{"formula": "Mn3Sn2", "sg": "Pnma, No. 62", "case": "[100]–[010] shear strain: +5.4%", "xc": "BLYP", "magnetization M [μB/atom]": 1.3}
{"formula": "SrMnSi", "sg": "P4/nmm", "xc": "r2SCAN", "magnetization M [μB/atom]": 0.8}